formula	space group	case	method	result
ZnHg3Te4	Amm2	-	HSE06 hybrid DFT	mean atomic volume 33.5 A^3/atom
sodium lutetium sulfide (NaLuS$_{2}$)	R$\bar{3}$m	+1.5% biaxial strain in the (0001) plane	HSE06 hybrid DFT	computed band-gap energy 3.41 eV